At the GFN1-xTB (tight binding) level, a sheet of MoSe2 (+0.5% biaxial strain in its plane) (remark: without LO-TO splitting) shows a maximum zone-center phonon frequency (no LO-TO splitting) of 300 cm^-1.
At the PET-OMat-S (machine-learned potential) level, an ultrathin sheet of InTe (indium monotelluride) (in-plane εxx = εyy = +2%) (remark: without LO-TO splitting) shows a maximum zone-center phonon frequency (no LO-TO splitting) of 187 cm^-1.